Computed values

Ga4IrLa (Cmcm) was studied in r²SCAN, where its reflectivity (450 nm) equals 57 %, its reflectivity (550 nm) equals 58 %, its reflectivity (633 nm) equals 62 % and its reflectivity (650 nm) equals 62 %.
GaIrY2 (P4/mmm) was studied in r²SCAN, where its reflectivity (450 nm) equals 47 %, its reflectivity (550 nm) equals 47 %, its reflectivity (633 nm) equals 47 % and its reflectivity (650 nm) equals 48 %.
GaNi5P2 (Immm) was studied in r²SCAN, where its reflectivity (450 nm) equals 44 %, its reflectivity (550 nm) equals 53 %, its reflectivity (633 nm) equals 60 % and its reflectivity (650 nm) equals 61 %.
Within r²SCAN, Au8Mg3 (C2/m) is found to have a reflectivity (450 nm) of 54 %, a reflectivity (550 nm) of 73 %, a reflectivity (633 nm) of 80 % and a reflectivity (650 nm) of 81 %.
Within r²SCAN, CaGa4Pd2Ru (R-3m) is found to have a reflectivity (450 nm) of 43 %, a reflectivity (550 nm) of 55 %, a reflectivity (633 nm) of 53 % and a reflectivity (650 nm) of 52 %.
Within r²SCAN, AuRhZr6 (Pm-3) is found to have a reflectivity (450 nm) of 61 %, a reflectivity (550 nm) of 69 %, a reflectivity (633 nm) of 67 % and a reflectivity (650 nm) of 66 %.
Within r²SCAN, LaAuGe (P63mc) is found to have a reflectivity (450 nm) of 46 %, a reflectivity (550 nm) of 44 %, a reflectivity (633 nm) of 51 % and a reflectivity (650 nm) of 54 %.
B2Ni3Zn (C2/m) was studied in r²SCAN, where its reflectivity (450 nm) equals 46 %, its reflectivity (550 nm) equals 51 %, its reflectivity (633 nm) equals 52 % and its reflectivity (650 nm) equals 52 %.
LaNiRh (P-6m2) was studied in r²SCAN, where its reflectivity (450 nm) equals 59 %, its reflectivity (550 nm) equals 59 %, its reflectivity (633 nm) equals 57 % and its reflectivity (650 nm) equals 58 %.
Within r²SCAN, In3Ga9Sn2 (Immm) is found to have a reflectivity (450 nm) of 85 %, a reflectivity (550 nm) of 85 %, a reflectivity (633 nm) of 85 % and a reflectivity (650 nm) of 85 %.
Ga2MgRhSc4 (R-3m) was studied in r²SCAN, where its reflectivity (450 nm) equals 46 %, its reflectivity (550 nm) equals 53 %, its reflectivity (633 nm) equals 54 % and its reflectivity (650 nm) equals 54 %.
Within r²SCAN, Ga4Mg2Nb (I4/mmm) is found to have a reflectivity (450 nm) of 54 %, a reflectivity (550 nm) of 46 %, a reflectivity (633 nm) of 45 % and a reflectivity (650 nm) of 45 %.